DFT (r2SCAN) predicts that a pair made of P replacing Si and P replacing Si (P_Si–P_Si) in β-silicon nitride (charge 0, Cs symmetry, local vibrational mode: the 3rd highest of 4, in a phonon gap) (remark: its lab check passed, but had no case like this) has a vibrational frequency in the harmonic approximation of 807 cm^-1.
rev-vdW-DF2 gives the band of the rock of CH3 bonded to Si (the highest in wavenumber of 3 such; 3 modes per cell) at the reacting site after the step N-H* + SiMe3(NMe2) → N-SiMe3* + HNMe2 on AlN(10-10) with all Al on-top sites singly occupied by NH₂ and all N on-top sites by H (in-plane cell area of 0.9 nm²) (remark: the product may have lower forms) an intensity-weighted mean harmonic frequency of 819 cm^-1.
PBEsol at r²SCAN's lattice predicts that interstitial N (Nᵢ) in monoclinic zirconia [P2₁/c] (charge +3, C1 symmetry, local vibrational mode: the highest of 3, mainly a stretch of O-N) (remark: its lab check passed, but had no case like this) has a vibrational frequency in the harmonic approximation of 1258 cm^-1.
DFT-PBEsol gives the band of the C-H stretch of CH bonded to two C and Hf (5 modes per cell) at the reacting site before the step O-Hf(C5H5)(NMe2)2* → O-HfH(C5H5)(NMe2)* + MeN=CH2 (earlier: HfCp(NMe2)3 binds at O-H and loses NMe2 as HNMe2) on α-cristobalite SiO2(101) with 4.9 single silanols per nm² (1.6 nm² cell) (remark: such values missed their lab check in r2SCAN+rVV10) an intensity-weighted mean harmonic frequency of 3145 cm^-1.